We ran HSE06 on Ba7SrW16O48(TeO3)8 (Cm) and found that its computed energy gap is 4.26 eV.
When the (0001) face of 1T-cobalt ditelluride (spin-restricted) is calculated with r2SCAN+rVV10, the surface energy is 0.35 J m-2.
When the (10-11) face of HfZr2 (P6/mmm, #191) is calculated with r²SCAN, the surface energy is 1.94 J m-2.
When BNbS (R-3m, #166) is calculated with r2SCAN+rVV10, the exfoliation energy is 25.2 meV Å⁻².
We ran r²SCAN on the (100) surface of Y5Pb4 (Cmce) and found that its surface energy is 0.95 J m-2.
We ran HSE06 on Cu2GeTe2S (Imm2) and found that its crystallographic density Dx is 5.62 g/cm³ and its energy relative to the most stable decomposition products is 67 meV/atom.
When As4Si3 (I-42m, #121) is calculated with HSE06, the computed energy gap is 0.64 eV.
When AgGaSTe (Cc, #9) is calculated with HSEsol, the computed energy gap is 1.57 eV.
When O4Y2Zn (C2/m, #12) is calculated with r²SCAN, the computed energy gap is 3.54 eV.
We ran r²SCAN on Ag2ZnSiS4 (Pc) and found that its crystallographic density Dx is 4.36 g/cm³, its energy relative to the most stable decomposition products is -16 meV/atom and its cohesive energy is 3.56 eV per atom. As measured, it has a density of 4.366 g/cm³ (monoclinic, calculated from X-ray cell).
We ran r²SCAN on Dy2MgSi2 (P4/mbm, #127) and found that its elongation of the crystal's equilibrium form is 1.11, its flatness of the minimum-surface-energy crystal shape is 1, its area fraction of the dominant facet family in the Wulff shape is 39 %, its surface energy weighted by Wulff facet area fractions is 1.39 J m-2, its formation energy ΔEf for a 5 nm crystallite is -0.554 eV per atom and its Wadell sphericity of the Wulff polyhedron is 0.95.
We ran r2SCAN+rVV10 on the (1 0 1) face of Al31AuBi16Sb16 (C2, #5) and found that its surface energy is 0.65 J m-2.
When BaSb2O6 (P-31m) is calculated with derived from HSE06, and from the study of self-trapping (r2SCAN, with the carrier's self-interaction removed), with any spin-orbit correction, the computed bandgap with any SOC correction, minus the depth of the hole polaron level is 2.28 eV.
We ran r²SCAN on RuY2 (I4/mcm, #140) and found that its computed energy gap is 0.00 eV.
We ran r²SCAN on MgGaH5 (Pnma) and found that its net spin moment is 0.00 μB per atom.
We ran r²SCAN on Fe2Co2Ge (R-3m) and found that its crystallographic density Dx is 8.73 g/cm³, its energy relative to the most stable decomposition products is 11 meV/atom, its cohesive energy is 4.70 eV per atom and its total DOS at the Fermi energy is 0.28 per eV per atom.
When Bi4SSe5 (C2/m, #12) is calculated with r2SCAN+rVV10, the net spin moment is 0.00 μB per atom.
We ran r²SCAN on Sr2Sc2Ge2O (I4/mmm) and found that its crystallographic density Dx is 4.48 g/cm³, its energy relative to the most stable decomposition products is -78 meV/atom, its cohesive energy is 4.77 eV per atom and its total DOS at the Fermi energy is 0.04 per eV per atom.
We ran r²SCAN on Ge2Pd13 (P-1, #2) and found that its elastic shear modulus is 33 GPa and its Young's modulus of elasticity is 92 GPa.
We ran r2SCAN+rVV10 on Ba2InO (Cmcm) and found that its net spin moment is 0.00 μB per atom.
We ran r²SCAN on Ir2PrZn4 (P4_2/mnm, #136) and found that its E_form is -0.44 eV per atom.
When the (1 1 0) face of L21 MgNi2Sb (spin-restricted) is calculated with PBEsol, the work function Φ is 4.13 eV.
We ran the study of a defect (r2SCAN, against HSE06's band edges, with one trapped carrier's self-interaction removed) on substitutional Cu on the Be site in Be2Se3Zn (Cc, #9) and found that its defect formation enthalpy at mid-gap EF under the growth conditions most favourable to the defect is -0.15 eV.
We ran r2SCAN+rVV10 on PtTe5 (P2/m, #10) and found that its E_form is -0.17 eV per atom.